Crystal, Space group, System, Functional, Remark, Result, experiment
PbF4, I4/mmm, on the lattice of SnF4, LDA, -, computed band gap 2.04 eV, -
manganese metagermanate, "R3c, No. 161", pressure: 7.5 GPa, mBJ, not the ground state, largest spin moment on one atom 4.533 μB, "MnGeO3 (orthopyroxene (enstatite type), Pbca) at ambient pressure: ordered moment = 4.37 μB (for Mn, 1.1 K, first Mn sublattice, neutron diffraction)"
CdBaTe₂, "R-3m, No. 166", pressure: 6 GPa, GGA-PBE, -, lattice constant a 4.515 Å; lattice constant c 21.57 Å; density 6.605 g/cm³; mean distance to the nearest neighbour 3.096 Å; mean distance from the Te site to its 6 nearest neighbours 3.175 Å, -
AgLi₅O₂S, "P4/mmm, No. 123", "ε_[100] = +1.5%, uniaxial", GGA-PBEsol, doubtful, electron effective mass 0.73 m_e, -